Calculated properties

Compound	Symmetry	Case	Method	δ_IS (Ru, rel. to Ru metal) [mm/s]	Quadrupole coupling eQV_zz at the Ru site [mm/s]	Principal component of the electric field gradient at the ruthenium site [×10²¹ V/m²]	Asymmetry parameter η of the Ru EFG tensor
monoclinic La3RuSi3	C2/m, no. 12	99Ru Mössbauer spectrum	r2SCAN	-0.31	-0.28	-3.59	0.63
orthorhombic Mg2RuZn	Imm2, no. 44	99Ru Mössbauer spectrum	r2SCAN	-0.49	0.51	6.54	0.44